Calculated properties

Crystal, Symmetry, Theory, Result
monoclinic Sr2SiS4, #11, r2SCAN, "K/G 2.07; P-wave velocity V_P 4.43 km/s; v_t 2.40 km/s; average elastic wave velocity v_m 2.68 km/s; Debye characteristic temperature 274 K; κ_L,min 0.61 W/m-K"
tetragonal Y2PdAu3Al4, #115, r2SCAN, average Bader volume of Y 16.3 Å³; average Bader volume of Pd 25.1 Å³; average Bader volume of Au 33.4 Å³; average Bader volume of Al 8.4 Å³
C11H18BNO5, P21, r2SCAN+rVV10, effective mass of electrons 2.80 m₀
trigonal CsOs(PO4)2, #147, r2SCAN, energy above the hull (EAH) 0.0 meV/atom; cohesive energy per atom 5.21 eV/atom; calculated density 4.52 g/cm3; spin-orbit-corrected formation energy per atom -2.020 eV/atom